First-principles data

Formula & Case & Theory & Remark & Result \\
\hline
interstitial aluminum at the (11-21) twin boundary in TaN (WC structure type) & 1 solute atom per 0.66 nm² & r²SCAN & not checked against measurements; the host has moments that may be an artifact & Rice-Wang change in the work of separation per solute atom (negative if embrittling) (solute at its most stable site on either fracture surface) -4.35 eV; change in the work of separation per area (solute at its most stable site on either fracture surface) -1.06 J/m²; free-surface segregation energy from an interstitial site in bulk TaN (negative if bound) (solute at its most stable site on either fracture surface) -10.06 eV \\
Ru on the Ni sublattice at the Σ5 (210)[001] symmetric tilt GB of NiSi2 with the fluorite structure & 1 solute atom per 1.30 nm² & PBEsol & not checked against measurements; the cut leaves faces that lie above the crystal's plain ones & Rice-Wang change in the work of separation per solute atom (negative if embrittling) (solute at its most stable site on either fracture surface) 0.62 eV \\
H at the Cu(111)/TaN(0001) coincidence interface with N-terminated WC-type TaN & solute coverage 1 atom per 0.66 nm², 4:3 coincidence cell, 30° rotation, TaN strained -0.6% and -0.6% & r²SCAN & this method missed its lab check; an idealized interface, with no sites tried inside the TaN; the fracture surfaces are metastable & Rice-Wang change in the work of separation per solute atom (negative if embrittling) (solute on the Cu fracture surface) -0.21 eV; change in the work of separation per area (solute on the Cu fracture surface) -0.05 J/m² \\
Ta-for-Ir substitution at the Σ5 (310)[001] symmetric tilt grain boundary in IrAl of CsCl type & 1 solute atom per 0.85 nm² & r²SCAN & not checked against measurements & Rice-Wang change in the work of separation per solute atom (negative if embrittling) (solute at its most stable site on either fracture surface) 0.20 eV; change in the work of separation per area (solute at its most stable site on either fracture surface) 0.04 J/m²; free-surface segregation energy from a substitutional site in bulk IrAl (negative if bound) (solute at its most stable site on either fracture surface) -1.85 eV \\
Al impurity at the Σ9 (114)[1-10] symmetric tilt grain boundary in body-centered cubic W & 1 solute atom per 0.85 nm² & r²SCAN & only its sign was checked against measurements & Rice-Wang change in the work of separation per solute atom (negative if embrittling) (solute left where the cleavage finds it) -1.15 eV; change in the work of separation per area (solute left where the cleavage finds it) -0.22 J/m² \\
interfacial Al at coincident Rh(111)/Ti(0001) & area per solute 1.00 nm², surface cell ratio 16:13, relative rotation 13.9°, residual Ti strain 1.6% / 1.6% & r²SCAN & this method missed its lab check; an idealized interface, with no sites tried inside the Ti; the conductor would break within itself first & Rice-Wang change in the work of separation per solute atom (negative if embrittling) (solute on the Ti fracture surface) 2.05 eV; change in the work of separation per area (solute on the Ti fracture surface) 0.33 J/m² \\
As at the coincidence interface of Cu(111) with β-Si3N4(0001) & one solute atom per 0.50 nm², matched at 9:1 surface cells, rotated by 0°, Si3N4 strained by -0.3% and -0.3% & PBEsol & the same calculation in r2SCAN missed its lab check; an idealized interface, with no sites tried inside the Si3N4; the conductor would break within itself first; the fracture surfaces are metastable & Rice-Wang change in the work of separation per solute atom (negative if embrittling) (solute on the Cu fracture surface) -1.01 eV \\
Th at the coincidence interface of Ir(111) with TiN(001) & one solute atom per 1.02 nm², matched at 16:11 surface cells, rotated by 4.3°, TiN strained by 3.6% and 0.3% & PBEsol & the same calculation in r2SCAN missed its lab check; an idealized interface, with no sites tried inside the TiN & Rice-Wang change in the work of separation per solute atom (negative if embrittling) (solute on the TiN fracture surface) 2.97 eV \\